DFT results

crystal  space group  system  theory  remark  result
(11-20) trigonal Al2GaP2As surface  P3m1  film 3.9 angstroms in thickness  PBEsol+D3(BJ)  -  calculated smallest direct gap 2.166 eV
monoclinic InAg2AuO2  P2_1/m  -  r²SCAN  -  density of states within about 0.4 eV of the Fermi level 0.120 states/eV per atom
Mo3Ag  P2/m  neutral N interstitial, 24-atom cell, Mo-rich  r2SCAN+SOC  doubtful: it includes the strain energy of another functional's geometry  defect formation energy -0.7 eV
cubic Sr4TeS3  Pm-3m  -  GGA-PBEsol  -  static permittivity 14
(111) cubic AuGa2 surface  Fm-3m  film 14.3 angstroms in thickness  GGA-PBEsol  doubtful: it includes the strain energy of another functional's geometry  surface energy 0.8 J/m2
(010) orthorhombic GeSiO4 surface  Cmmm  film 6.2 angstroms in thickness  HSEsol  -  calculated band gap 4.0 eV
K2Au8SnGe3  Fmm2  -  GGA-PBE  -  energy of formation -0.2 eV/atom
hexagonal WSSe  P-6m2  neutral tungsten-site vacancy (next to 6 Se), 24-atom cell, chemical potentials of the pure elements  DFT-LDA  doubtful: it includes the strain energy of another functional's geometry  defect formation energy 4.9 eV
rhombohedral NiSnBr6  R3  free-standing 2D crystal, 2-layer slab  rev-vdW-DF2  -  mean distance to the nearest neighbour 2.555 Å; height between the outermost atoms 9.173 Å; mean spacing of the layers 6.185 Å
beta-PtI2  -  -  GGA-PBE  -  calculated band gap 1.0 eV
orthorhombic CoCrS2Br2  Pmm2  -  rev-vdW-DF2  -  energy of formation -0.7 eV/atom
NbMo  Cmmm  (010) surface, 11.5 Å film  GGA-PBE  -  surface energy 2.4 J/m2